| compound | symmetry | method | calculated smallest valence-to-conduction band separation at the same k-point [eV] |
|---|---|---|---|
| germanium tetrachloride (GeCl4) | P2_1/c | HSE06 | 5.71 |